Calculated properties

TM gives BaSrAu6Ga4 [P6/mmm] (remark: doubtful: it includes the strain energy of another functional's geometry) a ΔEf of -0.4 eV/atom.
PET-OMat-S (machine-learned potential) predicts that NiNb2S4TeSe [P-1] (remark: doubtful: it includes the strain energy of another functional's geometry) has a ΔEf of -0.7 eV/atom.
SevenNet-0 (machine-learned potential) predicts that PtPdNi₂ [R3̄m] has a ΔEf of 0.0 eV/atom.
DFT (PBEsol) gives Cd₄AlGa₃As₄S₄ [R3m] a ΔEf of -0.5 eV/atom.
SevenNet-0 (machine-learned potential) gives V₃C [Pnma] a ΔEf of -0.4 eV/atom.
DFT (PBEsol) gives Cs₃Bi₃S₃TeSe₂ [Cm] a ΔEf of -0.8 eV/atom.
r2SCAN meta-GGA predicts that Fe₈Sn [I4/mmm] (remark: doubtful: it relaxed to a cell whose proportions differ from the given one's by over 8%) has a ΔEf of 0.1 eV/atom.
SOGGA gives TaWSi4 [P4/mmm] a ΔEf of -0.6 eV/atom.
rVV10 gives CePd₂Al₇In [Cm] (remark: doubtful: it includes the strain energy of another functional's geometry) a ΔEf of -0.4 eV/atom.
optPBE-vdW predicts that PdAu₄Ag₄ [I4/mmm] (remark: doubtful: it includes the strain energy of another functional's geometry) has a ΔEf of -0.1 eV/atom.
MACE-MPA-0 (machine-learned potential) gives Mg2Au3Ag2Hg2 [Cm] a ΔEf of -0.2 eV/atom.
r2SCAN meta-GGA gives Rh₈AlGa₇ [R3] a ΔEf of -0.7 eV/atom.
PET-MAD-S 1.6 (machine-learned potential) gives WPt₅ [R32] a ΔEf of -0.2 eV/atom.
mBEEF gives PrMn2Ge2 [I4/mmm] (remark: doubtful: it includes the strain energy of another functional's geometry) a ΔEf of -0.4 eV/atom.
optPBE-vdW gives Hf4AuSnN2 [P-6m2] (remark: doubtful: it includes the strain energy of another functional's geometry) a ΔEf of -1.1 eV/atom.
DFT-LDA predicts that Li₂PbS₂Se [Cmc2₁] (remark: doubtful: it includes the strain energy of another functional's geometry) has a ΔEf of -0.7 eV/atom.
r2SCAN meta-GGA gives NiAg₅Au₂In₁₆ [I222] a ΔEf of -0.1 eV/atom.
BEEF-vdW predicts that Zr₂Nb₂BiSb [Cmcm] (remark: doubtful: it includes the strain energy of another functional's geometry) has a ΔEf of -0.3 eV/atom.
r²SCAN-L predicts that Sn₄Ge₆SiC [Cm] (remark: doubtful: it includes the strain energy of another functional's geometry) has a ΔEf of 0.2 eV/atom.
DFT-LDA predicts that RbLiGeF₆ [P312] has a ΔEf of -3.0 eV/atom.
HSE06 hybrid DFT predicts that pyroxene SrCoGe₂O₆ has a ΔEf of -2.0 eV/atom.
r2SCAN meta-GGA gives Y₃NbRu₄ [P4/mmm] a ΔEf of -0.4 eV/atom.
r²SCAN+rVV10 gives Co₂NiAl₅ [I4mm] a ΔEf of -0.4 eV/atom.
TM predicts that SrMg₂Cu₂Sn₂ [R3̄m] (remark: doubtful: it includes the strain energy of another functional's geometry) has a ΔEf of -0.3 eV/atom.
DFT (PBEsol) predicts that LiAlS₂ [I4̄2d] has a ΔEf of -1.3 eV/atom.
DFT (PBEsol) gives SrCaAg₄Ge₂S₈ [P222] a ΔEf of -0.7 eV/atom.
DFT-LDA predicts that SrBaCdPbTe₄ [P1̄] (remark: doubtful: it includes the strain energy of another functional's geometry) has a ΔEf of -0.9 eV/atom.
DFT-LDA gives Zr2C [R-3m] (remark: doubtful: it includes the strain energy of another functional's geometry) a ΔEf of -0.7 eV/atom.
SevenNet-l3i5 (machine-learned potential) gives HfTaC₂ [P4/nmm] a ΔEf of -0.8 eV/atom.
DFT (PBEsol) predicts that Zn₃Cd₃S₄Se₂ [P1] has a ΔEf of -0.7 eV/atom.
DFT (PBEsol) predicts that La₂Ta₄Si₃GeC₂ [I4mm] has a ΔEf of -0.6 eV/atom.
vdW-DF2 predicts that Sn₂GeSi [P2₁/m] (remark: doubtful: it includes the strain energy of another functional's geometry) has a ΔEf of 0.2 eV/atom.